Calculated properties

## the aqueous cleavage of the Ge-Si bond of GeH2(SiH3)-SiH3 (a cluster model of SiGe) by OH⁻, 2 further explicit waters, etchant at 1 mol/L, direct path with no adduct
ωB97M-V/SMD//B3LYP-D4 results
remark: this method missed its lab check; ωB97M-V's barriers for Ge and SiGe are far above those from measured etch rates
gas-phase ΔEel part of the activation Gibbs energy at 25 °C: -15.1 kJ mol⁻¹
implicit solvation contribution to the free energy barrier at 25 °C: 87.2 kJ mol⁻¹
ZPE correction to the activation free energy at 25 °C: -8.7 kJ mol⁻¹
thermal enthalpy part of the Gibbs energy barrier at 25 °C: 3.3 kJ mol⁻¹
entropy correction (-TΔS) to the Gibbs activation energy at 25 °C: 37.4 kJ mol⁻¹

## the aqueous cleavage of the Si-O bond of SiH2(GeH3)-OH (a cluster model of SiGe) by OH⁻, 3 further explicit waters, etchant at 1 mol/L, associative path
ωB97M-V/SMD//B3LYP-D4 results
remark: this method missed its lab check
gas-phase ΔEel part of the activation Gibbs energy at 25 °C: 37.1 kJ mol⁻¹
implicit solvation contribution to the free energy barrier at 25 °C: 9.1 kJ mol⁻¹
ZPE correction to the activation free energy at 25 °C: -0.3 kJ mol⁻¹
thermal enthalpy part of the Gibbs energy barrier at 25 °C: -6.2 kJ mol⁻¹
entropy correction (-TΔS) to the Gibbs activation energy at 25 °C: 16.0 kJ mol⁻¹

## oxidative attack of HO2⁻ on the Si–Si bond of the Si(SiH3)F2–SiH3 cluster model of Si in water, microsolvated by 2 additional H2O, c(etchant) = 1 mol/L, oxidation in multiple steps
ωB97M-V/SMD//B3LYP-D4 results
remark: this method missed its lab check
gas-phase ΔEel part of the activation Gibbs energy at 25 °C: 14.4 kJ mol⁻¹
implicit solvation contribution to the free energy barrier at 25 °C: 17.9 kJ mol⁻¹
ZPE correction to the activation free energy at 25 °C: -5.3 kJ mol⁻¹
thermal enthalpy part of the Gibbs energy barrier at 25 °C: -0.4 kJ mol⁻¹
entropy correction (-TΔS) to the Gibbs activation energy at 25 °C: 1.0 kJ mol⁻¹